{"formula": "platinum dialuminide", "sg": "Fm-3m", "case": "fluorite phase, relaxed tensile test along [100], constant confining pressure of 4 GPa, σ and ε referenced to the hydrostatically compressed crystal", "xc": "r2SCAN", "remark": "past the first instability in r2SCAN", "shortest Al-Al distance (among the unstrained crystal's neighbours, at the highest stress) [Å]": 2.54, "longest Al-Al distance (among the unstrained crystal's neighbours, at the highest stress) [Å]": 4.53, "shortest Pt-Al distance (among the unstrained crystal's neighbours, at the highest stress) [Å]": 2.89, "longest Pt-Al distance (among the unstrained crystal's neighbours, at the highest stress) [Å]": 2.89}
{"formula": "Si vacancy with added 3 H near the interface of nitrided SiO2 on 4H-SiC(11-20)", "case": "2.2 Å into the 4H-SiC from interface 1", "xc": "TASK", "remark": "one site in one model; shallow levels aren't counted", "stable charge with the Fermi level at the VBM of 4H-SiC [e]": 0.00, "stable charge with the Fermi level at the CBM of 4H-SiC [e]": -1}
{"formula": "amorphous Ga-Zn oxide (Ga:Zn = 1:2)", "case": "O atom (bonded to 1 Ga and 2 Zn; 3.22 Å from the defect) at an O vacancy holding one H (charge +1; as H on metal; the missing O was bonded to 1 Ga and 3 Zn; nearest metals Zn at 1.8 Å, Zn at 1.9 Å, Zn at 2.8 Å, Ga at 3.0 Å and Zn at 3.2 Å)", "xc": "LAK on r²SCAN geometries", "remark": "such values missed their lab check; a learned potential made the glass; includes a lasting rearrangement of the glass", "quadrupole coupling C_Q of ¹⁷O [MHz]": -3.02}
{"formula": "luzonite Ga3AlAs4", "case": "P-for-Ga substitution (PGa), alloy with ordered site occupancies", "xc": "DD-RSH-CAM", "distance from the P atom to its nearest neighbour, As (charge -1) [Å]": 2.36, "displacement of the P atom from the lattice site (charge -1) [Å]": 1.17}
{"formula": "fluorinated rutile SnO2(110), with 9.3 F per nm²", "case": "reaction Sn(OCH3)* + F* + Si(CH3)3(OCH3)(g) → Sn(OCH3)2* + SiF(CH3)3(g) at a top Sn atom (originally bonded to 5 O and 1 F), 1.29 nm² cell", "xc": "rev-vdW-DF2//r²SCAN+rVV10", "remark": "not checked against measurements; a state may be metastable; its electronic state is in doubt; sensitive to the slab's thickness", "reaction energy of the ligand's uptake [eV]": 1.08}
{"formula": "amorphous SiO2 with a free OH surface concentration of 1.4 × 10¹⁴ cm⁻²", "case": "recoil ejection of Si(OH) from the surface, outward momentum normal to the surface imparted to the entire Si(OH) moiety, attached via 3 Si–O bonds with its Si lying 1.05 Å beneath the topmost atom, 1.45 nm² simulation cell, 0 K", "xc": "r²SCAN+rVV10 on r²SCAN geometries", "remark": "not checked against measurements; a learned potential made the glass", "frozen-atom removal energy (to take neutral Si(OH) far away with every atom frozen) [eV]": 15.24}
{"formula": "amorphous InGaZnO_x (In/Ga/Zn molar ratio 2/1/3)", "case": "Zn atom (bonded to 5 O; 2.81 Å from the defect) at interstitial H (charge +1; as a hydroxyl; nearest metals In at 2.7 Å, In at 2.8 Å, Zn at 2.8 Å, Zn at 2.8 Å and Ga at 3.1 Å)", "xc": "r2SCAN", "remark": "such values missed their lab check; a learned potential made the glass; includes a lasting rearrangement of the glass", "quadrupole coupling C_Q of ⁶⁷Zn [MHz]": -23.9, "field-gradient asymmetry η": 0.50}
{"formula": "Zn-on-Si substitutional defect near the amorphous SiO2/amorphous InGaZnO4 heterointerface", "case": "at a depth of 0.8 Å in amorphous SiO2 from interface 2, 4-fold coordinated by O", "xc": "TASK", "remark": "one site in one model; a metastable level in HSE06; includes a wider rearrangement of the stack; not converged with the cell's size; the same calculation in HSE06 missed its lab check", "transition level above valence band of amorphous InGaZnO4 (-1/-2) [eV]": 0.71}